Computed values

4H-SiC [#186], titanium–carbon complex (Ti_{Si}–Cᵢ), 4H polytype, charge -1, spin 1/2, on the quasi-cubic site of Si, about Cs symmetry, nucleus: C with 1 C at 1.38 Å, 2 Si at 1.80 to 1.81 Å and 1 Ti at 2.08 Å, 1.38 Å from the atom with the most spin; r2SCAN on HSE06 geometries; Voronoi spin population of the atom: 0.062 electrons
CuAu-I ordered In₀.₅Ga₀.₅As, tantalum on the gallium site, (001) layers occupied alternately by In and Ga (in practice a mostly random solid solution), charge q = +2; DFT-r2SCAN (remark: such values missed their lab check, which had only other elements; one k-point can split like atoms by about 0.3 eV); ΔE_B(In 3d) relative to the perfect crystal (initial state, mean of 8 atoms 4.2 Å from the defect centre): 0.54 eV; ΔE_B(Ga 2p) relative to the perfect crystal (initial state, mean of 4 atoms 4.2 Å from the defect centre): 0.51 eV
atomic Cl adsorbed on Al/Ni-terminated NiAl(110) precovered with 3.2 CH3CH(CH2)CH3 per nm², 0.94 nm² cell; rev-vdW-DF2; shortest interfacial Cl–Al bond, adsorbate Cl to surface Al: 2.31 angstrom; shortest interfacial Cl–Ni bond, adsorbate Cl to surface Ni: 2.52 angstrom
Ru [#194], brittle cleavage along a (0001) sheet of Pt solutes occupying Ru lattice sites, Γ_Pt = 3.95 nm⁻² (1 per 4 primitive 2D cells), cell charge q = 0, cleaved between atomic planes spaced by 2.13 Å; DFT-r2SCAN; rigid decohesion energy at an opening of 0.25 Å: 0.459 J m-2; rigid decohesion energy at an opening of 0.45 Å: 1.150 J m-2; rigid decohesion energy at an opening of 0.51 Å: 1.371 J m-2; rigid decohesion energy at an opening of 0.65 Å: 1.884 J m-2; rigid decohesion energy at an opening of 0.9 Å: 2.734 J m-2; rigid decohesion energy at an opening of 1.4 Å: 3.995 J m-2
O2 adsorbed on bare monoclinic WO3(001), coverage 0.92 per nm², intact; HSE06-D3//r2SCAN+rVV10 (remark: not checked against measurements); adsorption energy (negative if bound): -0.19 eV
wurtzite AlN [P63mc], Zn on Al's site next to a vacancy of N, net spin 0 μB at charge +2 and 1 μB at charge +1; HSE06 + one-dimensional multiphonon theory (remark: such values missed their lab check badly, and real capture can be far faster); direct multiphonon-emission cross section for valence-band hole capture at 300 K, q = +1: 1.7e-18 cm²; direct multiphonon-emission cross section for valence-band hole capture at 150 K, q = +1: 2e-19 cm²; direct multiphonon-emission cross section for valence-band hole capture at 450 K, q = +1: 4.4e-18 cm²; direct multiphonon hole capture coefficient at 300 K for the defect in charge state +1: 1.6e-11 cm³/s; apparent activation energy E_σ for hole capture at charge +1, from the cross-section near 300 K: 0.07 eV
second transition state in the aqueous oxidation of the Si-C bond of Si(OH)F2-CH2SiH3 (a cluster model of SiC or SiCO) by H2O2, 3 further explicit waters, etchant at 1 mol/L, multistep oxidation; at this point: C-O forms, Si-C breaks, O-O breaks and H transfer; ωB97M-V/SMD//B3LYP-D4 (remark: probably too high, as this functional overestimates saddles with a long O-O bond); WBI(Si–C_leaving): 0.52; IAO net charge q(Si) of the central atom: 1.95 e; leaving C atom charge (IAO): -0.99 e
amorphous In-Ga-Zn-O (In:Ga:Zn = 2:3:1), O atom (neighbours Ga at 1.82 Å (which has 4 O), Ga at 1.86 Å (4 O), In at 2.19 Å (5 O); 3.24 Å from the defect) at an O vacancy holding one H (charge -1; as H on metal; the missing O was bonded to 1 In, 1 Ga and 2 Zn; nearest metals Zn at 1.8 Å, Zn at 1.9 Å, Ga at 2.1 Å, In at 2.4 Å and In at 3.4 Å); LAK ΔSCF on r2SCAN geometries (remark: not checked against measurements; a learned potential made the glass; metals trap two of the electrons, and in HSE06 such forms are almost never as stable as charge +1; without the cell's charged background, about 0.2 eV higher per unit of positive charge); O 1s core-level shift (CLS) from the mean O binding energy in the pristine film: 0.25 eV
anatase TiO₂, cobalt on the titanium site, charge -1, spin 2, about Cs symmetry, nucleus: Ti with 6 O at 1.92 to 1.99 Å, 3.7 Å from the atom with the most spin; PBEsol on HSE06 geometries (remark: hardly checked against measurements for such a metal); isotropic part of the ⁴⁷Ti hyperfine tensor: -1.03 MHz; dipolar hyperfine constant T for ⁴⁷Ti (A∥ = a_iso + 2T): -0.40 MHz
interstitial H in amorphous In-Ga-Sn oxide (In:Ga:Sn = 1:1:1), Fermi level at the conduction band minimum, against ½H2; HISS (remark: a learned potential made the glass; not checked against measurements; some of its traps are shallow in r2SCAN, and may ionise in a larger cell); SD of E_form over sites (charge state -1): 0.46 eV
gallium nitride GaN, arsenic–boron complex (As_{N}–B_{Ga}), charge +1, spin 1/2, about Cs symmetry, nucleus: N with 4 Ga at 1.93 to 1.96 Å, 3.38 Å from the atom with the most spin, mean of 2 alike; r2SCAN on HSE06 geometries (remark: in a test radical the isotropic part was over 25% off the all-electron value); a_iso(¹⁴N): 4.94 MHz; axial part b of the ¹⁴N hyperfine interaction (A∥ = a_iso + 2b): 2.12 MHz
β-Si₃N₄(0001) with 6.0 NH and 6.0 Si-H per nm², etch step (*N)2(*NH)SiH + HF(g) + H2O(g) → (*N)(*NH)SiHF + *NH + H2O(g) (HF breaking the Si-N back bond (to *N), with H2O as the proton's relay), A_cell = 1.50 nm²; r2SCAN+rVV10 (remark: this method missed its lab check on barriers; a better way to the gas may need less); effective barrier (largest energy rise from an earlier to a later state along the pathway, including desorption): 0.96 eV
titanium silicide TiSi₂ [#63], P bound to the Si vacancy, lowest-energy Si site, P coordinated by 2 Si and 6 Ti, vacancy formation energy included, P referenced to P2 gas and Si to the pure element; r2SCAN+rVV10 on rescaled r2SCAN geometries (remark: not checked against measurements); solution energy without ZPE correction: -1.20 eV; ΔE_sol (with r2SCAN ZPE correction): -1.17 eV
α-Al2O3 [R-3c], Ge on Al's site next to N on O's site, charge -1, spin 1/2, about C1 symmetry, nucleus: Ge with 1 N at 1.79 Å and 4 O at 1.98 to 2.21 Å, part of the defect and with the most spin; PBEsol on HSE06 geometries (remark: this charge is never the stable one; the isotropic part lacks core polarization); ⁷³Ge Fermi contact hyperfine interaction: -1182 MHz; anisotropic ⁷³Ge hyperfine coupling constant b (A∥ = a + 2b): -10.1 MHz
reaction Ni(tmeda)Cl2* → NiCl2* + tmeda* on Ni/Si-terminated NiSi(111) precovered with 7.8 Ni per nm², 1.54 nm² cell, tmeda: tetramethylethylenediamine; harmonic transition-state theory on r2SCAN+rVV10//rev-vdW-DF2 (remark: the same calculation in rev-vdW-DF2 missed its lab check on clean surfaces' barriers; the path may rise further; only an estimate, as no saddle converged; may be too fast, as any rise to the separated fragments isn't counted; may be bound too weakly, as this method favours another spin); log10 of the reaction probability per gas-surface collision at 300 °C: 0.0
aqueous cleavage of the Si-O bond of Si(OH)3-OB(OH)3⁻ (a cluster model of borosilicate glass) by HO2⁻ (keeping its O-O bond), 3 additional explicit water molecules, 1 M etchant, associative mechanism; PBE0-D3(BJ)/SMD//B3LYP-D4 (remark: this method missed its lab check; the change with temperature is unreliable; continuum solvation is poor at so high a charge); log₁₀(k_TST/s⁻¹) per bond (80 °C, [etchant] = 1 M): 1.8
hafnium oxide HfO₂ [#29], carbon–carbon complex (C_{O}–C_{O}), charge +1, spin 1/2, on the O site with 4 Hf at a mean 2.18 Å and the O site with 4 Hf at a mean 2.18 Å, about C1 symmetry, nucleus: Hf with 5 O at 2.03 to 2.22 Å and 2 C at 2.23 to 2.26 Å, 2.23 Å from the atom with the most spin; PBEsol on HSE06 geometries (remark: hardly checked against measurements for such a metal; the electron may be partly the host's own; the orbital term is left out, and may be large; the isotropic part lacks core polarization); A_iso(¹⁷⁷Hf): -18.0 MHz; ¹⁷⁷Hf anisotropic hyperfine parameter b (A∥ = a + 2b): 8.92 MHz
Br transfer from adsorbed SiBr₃ to the Mo/Si-terminated tetragonal MoSi₂(110) surface to give SiBr₂* and Br*; optB88-vdW//rev-vdW-DF2 (remark: not checked against measurements); energy of reaction with all species adsorbed separately: -0.44 eV
hydroxylated hexagonal La₂O₃(0001) surface with 10.0 OH/nm², reaction O-H* + O-Ta(NtBu)(NEt2)2* → (O)2Ta(NtBu)(NEt2)* + HNEt2 (later ligand exchange; following O-H* + Ta(NtBu)(NEt2)3 → O-Ta(NtBu)(NEt2)2* + HNEt2; the grafted Ta is bonded to one O and one OH of the surface), in-plane supercell area 1.20 nm²; r2SCAN+rVV10 (remark: not checked against measurements); reaction energy to separated products at the most favorable site found: 0.29 eV
Si2N2O [Cmc21], F on O's site, net spin 0 μB at charge +1 and 1 μB at charge 0; HISS (remark: one charge is never the lowest (negative U); one vibration describes it poorly; such values missed their lab check); HR factor, q = +1, starting at the q = 0 geometry: 50; effective phonon energy ħΩ in charge state +1, along the +1/0 configuration coordinate: 52 meV; effective phonon energy ħΩ in charge state 0, along the +1/0 configuration coordinate: 40 meV; spectral width of the emission at T = 0 K (h⁺ capture, initial q = 0): 0.65 eV
layer of O adatoms on the Al-terminated (10-11) surface of Ni₂Al₃, slab cell with a surface area of 1.21 nm²; RPBE//rev-vdW-DF2 (remark: not checked against measurements; the surface itself rearranges; lies above a mixture of thinner and denser layers in rev-vdW-DF2); mean formation energy per adsorbate at 8.3 per nm², against O₂(g): -3.90 eV; mean formation energy per adsorbate at 10.8 per nm², against O₂(g): -3.87 eV
ordered Sc₀.₁₂₅Al₀.₈₇₅N [#8], palladium in an interstitial position, ordered alloy; DFT-HSE06 (remark: a lower state may be missing; less sure for a partly filled d or f shell; a charge may not be stable; the carriers may be the host's own; the host's gap may be too narrow; this method missed its lab check); transition level ε(4+/3+) measured from the VBM: 0.38 eV; transition level ε(4+/3+) measured down from the CBM: 4.97 eV
interstitial O near the interface of amorphous Al2O3 on amorphous In3GaZn2O8, 7.3 Å into the amorphous In3GaZn2O8 from interface 2, bonded to 1 In + 1 O + 1 Zn at charge +2, bonded to 2 In + 2 Zn at charge -2; DFT-r2SCAN (remark: one site in one model; one charge is only metastable; the glass itself may hold the carrier; not converged with the cell's size; the same calculation in HSE06 missed its lab check); E(+2/+1) − E_V, with E_V of amorphous In₃GaZn₂O₈: -0.05 eV
amorphous In-Ga-Zn-O (In:Ga:Zn = 1:2:1), O atom (bonded to 2 Ga and 1 Zn; 3.68 Å from the defect) at an O vacancy holding two H (charge +2; as one H on metal and a hydroxyl; the missing O was bonded to 2 Ga and 1 Zn; nearest metals Ga at 1.6 Å, Zn at 2.7 Å, Ga at 2.8 Å, Ga at 2.8 Å and Ga at 3.1 Å); DFT-r2SCAN (remark: not checked against measurements; a learned potential made the glass; without the cell's charged background, about 0.2 eV higher per unit of positive charge; with the core hole its sign may differ); initial-state ΔBE(O 1s) vs. the O mean in the defect-free film: 0.00 eV; change in the atom's initial-state O 1s binding energy on introducing the defect: 0.43 eV
Si, antimony–silicon complex (Sb_{Si}–Siᵢ), spin-polarized, total moment 0 μB at charge state +3 and 1 μB at charge state +2, not the lowest-energy structure but a metastable one at charge state +2; HISS (remark: the pair isn't bound at some charges; such values missed their lab check); vertical optical emission energy, conduction band to defect, charge +3 before capture: 0.75 eV; E_opt (vertical), electron photoionization to the conduction band from charge +2: 1.38 eV; vertical photoionization energy for hole emission from charge state +3: 0.67 eV
amorphous SiO₂ surface model (OH coverage = 4.1 nm⁻²), band of the symmetric C-H stretch of CH3 bonded to C (one mode per cell) at the reacting site after the step O-H* + O-Si(nPr)Cl2* → (O)2Si(nPr)Cl* + HCl (earlier: Si(nPr)Cl3 binds at O-H and loses Cl as HCl), 1.5 nm² per periodic cell; r2SCAN+rVV10 (remark: such values missed their lab check in r2SCAN+rVV10; one small patch, and a learned potential made the glass; the product may have lower forms); harmonic vibrational wavenumber ν̃: 3015 1/cm; 0→1 transition wavenumber (Morse oscillator estimate): 2887 1/cm; harmonic frequency with H replaced by D: 2167 1/cm
the gas-phase ligand exchange Cu(iPr-amd) + SiH(CH3)3 → CuH + Si(CH3)3(N(C(CH3)(NCH(CH3)2))(CH(CH3)2)), iPr-amd: N,N'-diisopropylacetamidinate; PW6B95-D3(BJ)//ωB97X-D3(BJ) (remark: not checked against measurements; the saddle lies below the separated products); 298 K activation enthalpy for the singlet channel measured from the separated-reactant asymptote: 5.5 kJ mol⁻¹
amorphous In-Ga oxide (In:Ga = 1:5), O atom (bonded to 2 In and 2 Ga; 3.56 Å from the defect) at interstitial H (charge +1; as a hydroxyl; nearest metals Ga at 2.3 Å, Ga at 2.5 Å, Ga at 2.7 Å, In at 2.9 Å and In at 3.1 Å); HSE06 on r2SCAN geometries (remark: such values missed their lab check; a learned potential made the glass); ¹⁷O quadrupole coupling C_Q (eQV_zz/h): 2.82 MHz
Cu [#225], foreign Bi atom on the (100) crystal face, unreconstructed vicinal (9 -1 1) surface, steps along [011], terrace width 11.4 Å, one Bi per 7.6 Å of step length, Bi adatom at a terrace site; DFT-PBEsol (remark: converged only to about 0.04 eV); work-function shift Δφ with respect to the clean surface: -0.14 eV
Ge(110), with one H on each top Ge atom, etch step (*Ge)(*GeH)2Ge• + C2F6(g) → (*Ge)(*GeH)2GeF + CF3(CF2)(g) (the dangling bond taking F from C2F6), 1.36 nm² cell; transition-state theory on rev-vdW-DF2//r2SCAN+rVV10 (remark: r2SCAN+rVV10 missed its lab check on barriers; semilocal DFT tends to lower or remove radicals' barriers); base-10 logarithm of the reaction rate in s⁻¹ per unoccupied site, starting from the gaseous reactant at 1 Torr and 25 °C: -13.0; base-10 logarithm of the reaction rate in s⁻¹ per unoccupied site, starting from the gaseous reactant at 1 Torr and 250 °C: -6.4; base-10 logarithm of the reaction rate in s⁻¹ per unoccupied site, starting from the gaseous reactant at 1 Torr and 600 °C: -2.7; log10 of the rate constant in s⁻¹ for passage from the adsorbed state through the TS at 25 °C: -4.3; log10 of the rate constant in s⁻¹ for passage from the adsorbed state through the TS at 250 °C: 3.1
I adsorbed on the Rh(111) surface with 1.9 preadsorbed EtCp ligands per nm², slab cell with a surface area of 1.57 nm²; rev-vdW-DF2; shortest interfacial I–Rh bond, adsorbate I to surface Rh: 2.69 angstrom
reaction Mo((CH3)3CN)2(N(CH3)2)2* + O* → Mo((CH3)3CN)2(CH3NCH2)(N(CH3)2)* + OH* on Mo(321) precovered with 7.8 O per nm², slab cell with a surface area of 1.67 nm²; harmonic transition-state theory on r2SCAN+rVV10//rev-vdW-DF2 (remark: the same calculation in rev-vdW-DF2 missed its lab check on clean surfaces' barriers; the layer rearranges into a higher form than its reference, and a lower one may exist; it may split as it lands; may be too fast, as any rise to the separated fragments isn't counted); log10 k_fwd (s⁻¹ per site, unit coverages) at 200 °C: -6.9; log10 k_fwd (s⁻¹ per site, unit coverages) at 300 °C: -3.4; log10 k_fwd (s⁻¹ per site, unit coverages) at 400 °C: -0.9